* Zr<sub>2</sub>Ni<sub>3</sub>Si(10-10) (space group No. 194), sites: 1: RPA, on RPBE's structures adsorption energy of H in the RPA -1.06 eV
* La<sub>4</sub>OsSi<sub>5</sub>O<sub>18</sub> (space group No. 1): hybrid DFT (HSE06) theoretical least direct gap 2.73 eV